Computed values

AgSi2P3 (#44) / r2SCANh+SOC / calculated energy band gap: 0.5 eV